Calculated properties

Crystal & Symmetry & Case & Theory & Remark & Result \\
\hline
Ca₅Bi₂O₂ & P4/mmm & biaxially strained by +2.4% in the (001) plane & SOGGA11 & - & absorption edge at α = 10 μm⁻¹ 1.833 eV; reflectance at 589 nm 32.17 %; index of refraction at 589 nm 3.395; imaginary part of the refractive index at 589 nm 0.839; index of refraction at 193 nm 0.968; imaginary part of the refractive index at 193 nm 1.511 \\
Ti2CN & P3m1 & - & r2SCAN & - & density ρ 5.101 g/cm^3; mean NN distance 2.130 angstrom; lattice parameter along the a axis 2.986 angstrom; c 15.40 angstrom \\
TiSnPtS₆ & P3m1 & - & rev-vdW-DF2 & - & V/N 20.3 A^3/atom \\
Mg₂CdZnO₄ & P3m1 & biaxially strained by -1.2% in the (0001) plane & PBEsol & - & electron band mass 0.24 m₀ \\
Ni₂AuCuSn₄ & P3̄m1 & - & r2SCAN & - & incompressibility 109 GPa \\
PtAu₄Cu₃ & Pmmm & - & vdW-DF-cx & - & electronic DOS in a window of about ±0.2 eV centered on the Fermi energy 0.318 states/eV per atom \\
RbRhS₂ & R3̄m & - & PET-OMat-S (machine-learned potential) & - & second-order elastic constant C44 30.93 GPa; ν_VRH 0.271; polycrystalline P-wave velocity 4.656 km/s; polycrystalline transverse sound velocity 2.609 km/s; elastic-constant Debye temperature T_D 311.1 K \\
Rb₂NaZnF₆ & I4/mmm & constrained to the K₂NaZnF₆ lattice & PBEsol & - & elastic-constant Debye temperature T_D 329.3 K \\
LaSH & P6̄m2 & - & WC & - & V/N 17.7 A^3/atom \\
N & Cmcm & at 3 GPa & r2SCAN+D3(BJ) & doubtful & mean NN distance 1.106 angstrom \\
Na₂UO₄ & Pbam & [100]–[010] shear strain: +3% & PBEsol & without LO-TO splitting & highest-frequency Γ mode without LO–TO splitting 748 1/cm \\
C₁₄H₄S₁₂ & P1̄ & - & N12-SX & - & calculated energy gap 2.11 eV \\
Hf₅C₄O & R3̄m & constrained to the Ti₅C₄O lattice & HISS & - & electronic DOS in a window of about ±0.2 eV centered on the Fermi energy 0.179 states/eV per atom \\
K₂SrPbI₆ & Fm3̄m & - & HSE06 & - & formation energy -1.40 eV per atom \\
SrSnOSe2 & P212121 & - & HSE06 & - & calculated energy gap 2.58 eV \\
Pd7Ge & Fm-3m & +2.4% biaxial strain in the (001) plane, other dimensions held & r2SCAN & - & electronic DOS in a window of about ±0.2 eV centered on the Fermi energy 1.294 states/eV per atom; E_strained − E_unstrained 18.52 meV atom⁻¹; mean in-plane normal stress in the tension-positive convention 7.806 GPa \\
NbW₂Ge₂Si₄ & Fmm2 & - & PBEsol & - & elastic-constant Debye temperature T_D 561.4 K \\
NaIn₃As₂Se₂ & P4̄m2 & - & PET-MAD-S 1.6 (machine-learned potential) & - & formation energy -0.68 eV per atom \\
Li2HgSiS3Se & Cm & Cm order with 67% unlike pairs & PET-OMat-S (machine-learned potential) & - & V/N 22.0 A^3/atom \\
FePt6Ni & P4/mmm & - & PBEsol & - & formation energy -0.14 eV per atom \\
Cd2Hg6S5Se3 & P3m1 & - & PET-OMat-S+D3(BJ) (machine-learned potential) & - & lowest Γ-point phonon frequency excluding acoustic modes (imaginary reported as negative) 14.09 1/cm \\
SrTlO₆I & P312 & -3% axial strain in the [11̄00] direction & HSE06 & - & lattice parameter along the a axis 5.406 angstrom; c 5.279 angstrom; density ρ 6.259 g/cm^3; mean NN distance 1.982 angstrom; distance from iodine to the closest atom in its first coordination shell 1.865 angstrom; largest I–ligand distance in the first coordination shell 1.881 angstrom \\
SrPdO3 & P63/mmc & on the lattice of SrNiO3 & M11 & - & calculated direct band gap 8.430 eV \\
FeCd₂SeTe₂ & C2/m & constrained to the FeGe₂SeTe₂ lattice & PBEsol & - & calculated energy gap 0.00 eV \\
ZrHg2Sb & I-4m2 & -2.4% biaxial strain in the (001) plane, other dimensions held & r2SCAN & - & electronic DOS in a window of about ±0.2 eV centered on the Fermi energy 0.441 states/eV per atom; Fermi-surface average of v_F 4.921 10⁵ m/s; E_strained − E_unstrained 18.44 meV atom⁻¹; mean in-plane normal stress in the tension-positive convention -5.920 GPa \\
Cr₂CdC & R3m & - & r2SCAN+rVV10 & - & V/N 12.7 A^3/atom \\
Sr₂SbI & R3̄m & - & HSE06 & - & incompressibility 23 GPa \\
InAl₂Sb₃ & Imm2 & [010]–[100] shear strain: +1.5% & LDA & - & lowest Γ-point phonon frequency excluding acoustic modes (imaginary reported as negative) 49.97 1/cm \\
Sc2IrRuCo4C2 & I4/mmm & - & SOGGA & - & magnetic moment per atom 0.10 μ_B/atom \\
InGa₄PAs₄ & R3m & - & PBE0 & - & calculated direct band gap 1.522 eV \\
MnFePtNi & Imm2 & - & PBEsol+SOC & - & electronic DOS in a window of about ±0.4 eV centered on the Fermi energy 1.301 states/eV per atom; largest on-site spin moment 2.711 Bohr magnetons; magnitude of the largest atomic orbital magnetic moment 0.075 Bohr magnetons \\
Co2WGe2 & I4/mmm & - & PET-OMat-S (machine-learned potential) & - & formation energy 0.28 eV per atom \\